DFT results

formula  system  functional  remark  result
a free-standing (-111) film of 6 cation layers cut from monoclinic (P21/c) ZrO2  with 2 H2O taken up on each face, doped with 2 Y for Zr and 1 O vacancy per 44 Å² cell, dopants in the second cation layer  LDA on r²SCAN+rVV10 geometries  not checked against measurements  E_sol vs. Y2O3 (bixbyite, consumed) and ZrO2 (monoclinic, released) 0.372 eV per Y
substrate-free Hf0.5Zr0.5O2 film with a thickness of 6 cation layers, cut parallel to the (100) plane of the polar Pca21 crystal  polar axis c, Hf and Zr in alternate planes, 1×2 cell, bare, doped with 1 Y for Hf and 1 interstitial H per 51 Å² cell, dopants in the outermost cation layer at the face with the lower vacuum level before doping  PBEsol on r²SCAN+rVV10 geometries  not checked against measurements; the doped film is only metastable  dissolution energy of bixbyite Y2O3 and H2O in the host, releasing monoclinic HfO2 -1.332 eV per Y; doping-induced change in the vacuum-level step (face with the higher undoped vacuum level minus face with the lower) 1.21 eV